Simulation summary

formula; symmetry; case; experiment; functional; remark; result
CoNiGeSi; Pmc21, no. 26; -; -; LDA; -; N(E) within ~0.2 eV of EF 0.339 states/eV per atom
LiSc2Ga2(100) surface; P4/mbm, no. 127; 10.3 Å film; -; rev-vdW-DF2; -; work function 3.6 eV
HfTi3O8; P2, no. 3; Nb dopant on a Ti site (site 2 of 3), 1 in 6; -; r2SCAN; -; "net spin magnetisation per cell 1 Bohr magnetons; maximum spin magnetic moment on a single atom 0.318 Bohr magnetons"
WTiSi2; P-6m2, no. 187; Ga dopant on a Si site, 5.56% Ga; -; PBE; -; N(E) within ~0.4 eV of EF 0.527 states/eV per atom
CdSnS3; R3m; -; -; PBE+D3(BJ); -; N(E) within ~0.2 eV of EF 0.238 states/eV per atom
PtS; P42/mmc; (101) surface, 6.0 Å film; -; r2SCAN; -; "nearest-neighbor distance averaged over all atoms 2.277 Å; height difference between the highest and lowest nuclei in the film 4.353 Å; minimum distance between any two atoms 2.262 Å"
YSc2N3; Immm; (001) surface, 19.5 Å film; -; PET-OMat-S (machine-learned potential); -; surface energy per unit area 2.8 J/m^2
In2Si2O7; C2/m; (110) surface, 15.4 Å film; -; HSE06@PBE; -; E_vac − E_VBM 8.7 eV
MnCoCuAl(110) surface; P4mm, no. 99; 6.3 Å film; -; PBE; not the ground state; "N(E) within ~0.2 eV of EF 0.592 states/eV per atom; degree of spin polarisation around EF -7.66 %; maximum spin magnetic moment on a single atom 3.515 Bohr magnetons"
fluorite CdF2; Fm-3m; (111) surface, 9.5 Å film; -; PBEsol+D3(BJ); doubtful: it includes the strain energy of another functional's geometry; surface energy per unit area 0.6 J/m^2
Ti2Sb(001) surface; I4/mmm, no. 139; 22.2 Å film; -; PBE; -; "nearest-neighbor distance averaged over all atoms 2.782 Å; height difference between the highest and lowest nuclei in the film 19.24 Å; minimum distance between any two atoms 2.773 Å"
HfMoP2(010) surface; Imm2, no. 44; 8.6 Å film; -; PBEsol; -; surface energy per unit area 2.6 J/m^2
HfVNiSi2(100) surface; I-4m2, no. 119; 7.5 Å film; -; PBEsol; -; surface energy per unit area 2.2 J/m^2
WMoTe2Se2; -; nanosheet; -; optB88-vdW; -; E_f -0.3 eV/atom
LiPt(11-20) surface; P-6m2, no. 187; 8.3 Å film; -; RPBE; -; computed energy band gap 0.0 eV
GaAl3PSb3; Amm2; -; -; PBE+D4; -; E_f -0.2 eV/atom
PdTeSe; P3m1; -; -; PBE; -; "N(E) within ~0.2 eV of EF 0.447 states/eV per atom; ⟨vF⟩ 5.697 10⁵ m/s"
Mn2ZnAl; P4/mmm; (110) surface, 7.7 Å film; -; LDA; -; net magnetic moment μ 1.4 Bohr magnetons per atom
NbSeSI2; -; nanosheet; -; PBE0@PBE; -; CBM depth below vacuum 2.9 eV
scheelite LaNbO4(001) surface; -; 11.5 Å film; -; vdW-DF2; -; E_vac − E_VBM 7.0 eV
ZnSiN2; R3m, no. 160; neutral N vacancy defect (next to 1 Si), 28-atom cell; -; HSE06@PBE; -; "computed widest band gap in the vicinity of the Fermi level 1.669 eV; computed energy separation between the highest filled and lowest empty states 0.788 eV; net spin magnetisation per cell 1 Bohr magnetons; maximum spin magnetic moment on a single atom 0.142 Bohr magnetons"
V2NbN3; P-6m2, no. 187; -; -; PBE; -; N(E) within ~0.4 eV of EF 0.202 states/eV per atom
Zn2SSe(11-20) surface; R3m, no. 160; 3.9 Å film; -; HSE06@PBE; -; E_vac − E_VBM 6.7 eV
BaSrNb2O6; P4/mmm, no. 123; -; -; PBEsol; -; volume per atom 13 Å3/atom
In2GaAl2As5; Cm, no. 8; -; -; PET-MAD-S 1.6 (machine-learned potential); -; volume per atom 25 Å3/atom
wurtzite InAs(10-10) surface; -; 7.5 Å film; InAs (phase not stated): electron affinity 4.9 eV (vacuum-cleaved surface); PBEsol; -; CBM depth below vacuum 4.1 eV
WMo2Si6; C222, no. 21; P dopant on a Si site (next to 4 Mo, 5 Si and 1 W), 1 in 24; -; PBE; doubtful: it includes the strain energy of another functional's geometry; substitution energy E_sub 1.1 eV
Bi3SbS3Te3; -; neutral S vacancy (next to 4 Bi and 2 Sb) in a sheet, 20-atom cell; -; PBE; doubtful; CBM depth below vacuum 4.4 eV
Nb2CN(100) surface; Imm2, no. 44; 9.0 Å film; -; PBE; -; work function 3.9 eV
MoCoSi(001) surface; Pnma, no. 62; 10.4 Å film; -; PBE; -; computed energy band gap 0.0 eV
In3GaAs4(010) surface; Cm, no. 8; 4.2 Å film; -; PET-OMAD-S (machine-learned potential); -; surface energy per unit area 0.5 J/m^2
Li3LaCSe(11-20) surface; P3m1, no. 156; 8.1 Å film; -; PBEsol; -; E_vac − E_VBM 3.3 eV